Computed values

SiGe (space group F-43m), recoiling Si atom, bonded to 4 Ge, 144-atom cell at 0 K, kicked along [0.34 0.92 -1], 49° from pointing at a bonded neighbour, on a line that passes 1.0 Å from the Si atom 3.8 Å ahead, one trajectory after a recoil of 10.9 eV | PBEsol on r²SCAN geometries (remark: not checked against measurements) | total formation energy of the relaxed residual defects: 5.49 eV
W(CO)6 adsorbed on hydroxylated monoclinic HfO2(-111), with 2.3 terminal OH and 2.3 bridging OH per nm², coverage 0.76 per nm², intact | ωB97M-V//r²SCAN+rVV10 (remark: not checked against measurements; a bond of the surface opens) | E<sub>ad</sub> (negative values indicate attraction to the surface): -1.08 eV
CF3COOH adsorbed on bare Rh(111), coverage 1.01 per nm², intact | r²SCAN+rVV10 | q<sub>ads</sub> (Bader, net): -0.64 e | change in work function on adsorption (ΔΦ): 0.13 eV
amorphous InGaZnO<sub>4</sub> (a-InGaZnO<sub>4</sub>), Ga atom (bonded to 4 O; 3.84 Å from the defect) at interstitial H (charge +1; as a hydroxyl; nearest metals Ga at 2.4 Å, Zn at 2.5 Å, In at 2.7 Å, Ga at 2.8 Å and In at 3.1 Å) | r2SCAN (remark: such values missed their lab check; a learned potential made the glass) | nuclear quadrupole coupling constant C_Q of ⁷¹Ga: -16.5 MHz | quadrupolar asymmetry parameter η<sub>Q</sub>: 0.59
the reaction SiI3OH* → SiI2OH* + I* on Si-terminated hexagonal MoSi2(10-11) | harmonic transition-state theory on r²SCAN+rVV10//rev-vdW-DF2 (remark: the same calculation in rev-vdW-DF2 missed its lab check on barriers; the surface itself rearranges) | log10 of the reverse rate constant in s⁻¹ at 300 °C, per site at unit coverages: -7.9
vacuum-separated Hf<sub>0.5</sub>Zr<sub>0.5</sub>O<sub>2</sub> (001) slab containing 6 cation planes and constructed from the tetragonal structure (space group P42/nmc), indexed using lattice parameters 3.6, 3.6 and 5.2 Å, Hf planes alternating with Zr planes, 2 additional peroxidic O per 26 Å² on each of the two surfaces | HSE06 on r²SCAN+rVV10 geometries (remark: not checked against measurements) | γ<sub>surf</sub> (mean of both faces, relative to the crystal and free O2 at 0 K): 1.94 J/m2 | total energy referenced to the bulk monoclinic (P21/c) crystal and isolated O<sub>2</sub> molecules at T = 0 K: 641.8 meV per cation | bulk energy of the parent phase with respect to monoclinic P21/c bulk: 124.3 meV per cation | adsorption energy per O atom as peroxide, relative to the bare film and O<sub>2</sub> (negative if favorable): 0.514 eV | vacuum-level difference ΔE<sub>vac</sub> between the two sides (absolute value): 0.00 eV | change in ionization potential relative to the bare film (from the bulk VBM, averaged over both surfaces): 1.30 eV
interstitial O in amorphous In-Ga-Zn oxide (In:Ga:Zn = 2:1:1), at a site where it rests at charge 0 as a peroxide ion, with O bonded to In at 2.25 Å, In at 2.30 Å, In at 2.63 Å, and O bonded to In at 2.18 Å, In at 2.29 Å, In at 2.30 Å | r2SCAN (remark: a learned potential made the glass; not checked against measurements, and a related check on crystals missed; one site in one model; includes a lasting rearrangement of the glass) | charge-state transition level (0/-2) referenced to the VBM: 0.34 eV
gas-phase ion-pair formation e⁻ + AsH2(SMe) → AsH(SMe)⁺ + H⁻ + e⁻ | ωB97M-V//ωB97X-D3(BJ) (remark: not checked against measurements) | 0 K thermochemical limit for the reaction: 9.65 eV
tetragonal PdPb<sub>2</sub> intermetallic (space group I4/mcm), structure optimized with r2SCAN | r2SCAN | ρ₀λ product along a (constant mean free path approximation): 11.7 ×10⁻¹⁶ Ω m² | (ρ₀λ)_c, constant mean free path: 13.5 ×10⁻¹⁶ Ω m² | ρλ product (constant mean free path, from the direction-averaged conductivity): 12.2 ×10⁻¹⁶ Ω m²
neutral N atom interacting with a neutral Tc atom in vacuum, pair energy minus the sum of the isolated-atom energies, lowest state found | scalar-relativistic CCSD(T) (remark: not checked against measurements) | E<sub>int</sub> at R = 0.7 Å: 196.0 eV | E<sub>int</sub> at R = 0.8 Å: 107.0 eV | E<sub>int</sub> at R = 0.9 Å: 57.55 eV | E<sub>int</sub> at R = 1 Å: 29.99 eV | E<sub>int</sub> at R = 1.1 Å: 14.14 eV | E<sub>int</sub> at R = 1.2 Å: 5.003 eV
Si(100)-2×1 fully covered by Cl-Si-Si-Cl dimers, one impact of a neutral 5 eV Cl atom, incident along the normal, aimed at a point 0.1 Å from the highest Si atom, on a line that passes 0.75 Å from Cl 1.9 Å above the top and 0.10 Å from Si at the top, slab at 0 K, at the moment of the greatest force on the projectile | PBEsol on r²SCAN geometries (remark: not checked against measurements; one trajectory, not a mean) | system potential energy measured from that of the unperturbed target and the free projectile: 1.65 eV
transition state of the gas-phase ligand exchange Si(CH3)3(N(CH3)2) + AlCl3 → SiCl(CH3)3 + Al(N(CH3)2)Cl2, singlet PES | ωB97X-D3(BJ) | length of the developing aluminum–nitrogen bond: 1.85 angstrom | Mayer bond order of the incipient Al···N bond: 0.85
indium-doped wurtzite Al<sub>0.67</sub>Sc<sub>0.33</sub>N (16.7% of cation sites), cell and ions relaxed to zero stress, single Al<sub>24</sub>Sc<sub>16</sub>In<sub>8</sub>N<sub>48</sub> SQS cell | HSE06 on r²SCAN+rVV10 geometries (remark: this method missed its lab check) | calculated VBM–CBM gap (counting any defect levels): 3.89 eV
reaction RuHCl3* + H* → RuCl3* + H2* on the Ru(0001) surface | rev-vdW-DF2 (remark: this method missed its lab check; only an estimate, as no saddle converged; further bonds break past the saddle) | E<sub>act</sub> vs. separately adsorbed reactants: 1.22 eV
thermal ALD of Ir on Ir(111) using IrCl3 and O2, doses: 10 Pa for 2 s then 100 Pa for 10 s, with 5 s purges | a mean-field microkinetic model on RPBE//rev-vdW-DF2 (worse than guessing on published processes) (remark: this model missed its lab check; etching; that may be false, as this functional puts deposition too far uphill; not yet steady; etching may be this functional's error) | net areal density of Ir atoms added per cycle at 100 °C: -0.39 atoms/nm²
aqueous conversion of [In(C9H6NO)(H2O)4]²⁺ (octahedral, singlet, ligand bound by 1 phenolic O and 1 ring N) to [In(C9H7NO)(OH)(H2O)4]²⁺ (octahedral, singlet, ligand bound by 1 phenolic O, protonated at ring N), balanced by liquid water; ligand, in any protonation state: 8-hydroxyquinolinate | r²SCAN-D4/SMD//B3LYP-D4 with no outer waters (remark: not checked against measurements; a structure keeps a stray imaginary mode) | standard-state Gibbs free energy change (25 °C): 26.1 kJ mol⁻¹
second transition state in the aqueous cleavage of the B-O bond of [B(OH)3-OH]⁻ by H2O2 (keeping its O-O bond), 3 further explicit waters, etchant at 1 mol/L, dissociative path; at this point: B-O forms | ωB97M-V/SMD//B3LYP-D4 | IAO-derived charge of the boron center: 0.90 e | IAO atomic charge on the departing O atom: -0.82 e | B-O WBO (bond being formed): 0.20
bare amorphous Al2O3, reaction AlCl3* + NH3(g) → AlCl3(NH3)* at a top Al atom (originally bonded to 3 O), 1.11 nm² cell | HSE06-D3(BJ)//r²SCAN+rVV10 (remark: not checked against measurements; a state may be metastable; one patch of a glass that a learned potential made) | ΔE of ligand uptake: -1.19 eV
SiH<sub>4</sub> on amorphous SiO<sub>2</sub> bearing 4.1 nm⁻² F, associative (non-dissociative) adsorption at 0.69 nm⁻² | rev-vdW-DF2//r²SCAN+rVV10 (remark: not checked against measurements; one small patch, and a learned potential made the glass; the surface is metastable, as it has a lower form) | E<sub>ad</sub> (negative values indicate attraction to the surface): -0.26 eV
amorphous In-Ga-Zn oxide (In:Ga:Zn = 2:1:2), O atom (bonded to 3 In and 1 Zn; 3.94 Å from the defect) at an O vacancy (charge 0; the missing O was bonded to 3 In; nearest metals In at 1.8 Å, In at 1.9 Å, In at 2.5 Å, In at 3.2 Å and Zn at 3.5 Å) | r2SCAN (remark: not checked against measurements; a learned potential made the glass; with the core hole its sign may differ) | initial-state ΔBE(O 1s) vs. the O mean in the defect-free film: -0.26 eV | defect-induced initial-state shift in the O 1s binding energy of the same atom: -0.11 eV
O interstitial in amorphous In-Ga-Zn-O (In:Ga:Zn = 1:4:1), at a site where it rests at charge 0 as a peroxide ion, with O bonded to Ga at 1.91 Å, Zn at 1.94 Å, and O bonded to Ga at 1.86 Å, In at 2.26 Å, Fermi level at the conduction band minimum, against ½O2 | DD-PBE0 (remark: a learned potential made the glass; not checked against measurements, and a related check on crystals missed; one site in one model) | defect formation energy, q = -2: -2.44 eV
the gas-phase ligand exchange Mo(CH2CHCH2)Cp(CO)2 + BH3 → MoHCp(CO)2 + BH2CH2CHCH2 | ωB97M-V//ωB97X-D3(BJ) | Eckart tunneling correction factor for the highest transition state at 100 °C: 1 | Eckart tunneling correction factor for the highest transition state at 200 °C: 1 | Eckart tunneling correction factor for the highest transition state at 300 °C: 1 | Eckart tunneling correction factor for the highest transition state at 400 °C: 1
ligand-exchange equilibrium [VOF<sub>2</sub>(OH)(H<sub>2</sub>O)<sub>2</sub>] + HF ⇌ [VOF<sub>3</sub>(H<sub>2</sub>O)<sub>2</sub>] + H<sub>2</sub>O in water | DLPNO-CCSD(T)/CBS//B3LYP-D4 plus ωB97M-V/SMD solvation with no outer waters (remark: not checked against measurements, and ωB97M-V/SMD's mean absolute error on binding constants is 8.1 log units) | log10 equilibrium constant (25 °C): 3.7
gas-phase reaction AsMe2(OiPr) → AsMe2 + OiPr | a collision-limit estimate on PBE0-D3(BJ) (remark: not checked against measurements) | maximum possible log10 k∞ at 200 °C, k∞ in s⁻¹: -12.6 | maximum possible log10 k∞ at 300 °C, k∞ in s⁻¹: -7.0 | maximum possible log10 k∞ at 400 °C, k∞ in s⁻¹: -3.1